Computed values

## SrPb2Se3 (C2/m)
HISS results
volume: 30 Å³ per atom

## monoclinic Nb2Ti3C5(100) surface (C2/m), 13.3-Å-thick slab
HSE06 hybrid DFT results
work function: 3.9 eV

## orthorhombic VNiSi(100) surface (Pnma), 14.8-Å-thick slab
HSE06 hybrid DFT results
density of states within about 0.2 eV of the Fermi level: 0.569 states/eV per atom

## tetragonal Hg2SnSiAs4(100) surface (I-4), 9.0-Å-thick slab
HISS results
electron affinity: 4.2 eV

## monoclinic ordered Sc0.875Al0.125N (P2/m), neutral nitrogen monovacancy (site 1 of 4), vs. pure elements, 32 atoms/cell
HSE06 hybrid DFT results
remark: doubtful: it includes the strain energy of another functional's geometry
defect formation energy: 4.0 eV

## SrMg2InSn (I4mm), Na substituting for Sr, 1 in 9
AM05 results
density of states within about 0.4 eV of the Fermi level: 0.278 states/eV per atom

## orthorhombic Ru4Ni(001) surface (Immm), 19.6-Å-thick slab
HSE06 hybrid DFT results
remark: doubtful: it includes the strain energy of another functional's geometry
surface energy: 2.8 J/m²

## trigonal Hf5TiC3N3 (P3m1)
HSEsol results
density of states within about 0.4 eV of the Fermi level: 0.207 states/eV per atom